First-principles data

Within LDA (VWN), ordered In0.8Ga0.2Te [R-3m] is found to have a density of states within about 0.4 eV of the Fermi level of 0.458 states/eV per atom.